Calculated properties

amorphous indium gallium zinc oxide with an atomic ratio of In:Ga:Zn = 1:3:6, O atom (bonded to 1 In, 1 Ga and 1 Zn; 3.00 Å from the defect) at an O vacancy holding one H (charge +1; as H on metal; the missing O was bonded to 1 Ga and 3 Zn; nearest metals Zn at 1.8 Å, Zn at 1.8 Å, Zn at 2.7 Å, Zn at 2.9 Å and Ga at 2.9 Å) | r2SCAN meta-GGA (remark: such values missed their lab check; a learned potential made the glass; includes a lasting rearrangement of the glass) | ¹⁷O NMR quadrupolar coupling parameter C_Q 4.37 MHz | asymmetry parameter η of the electric field gradient tensor 0.66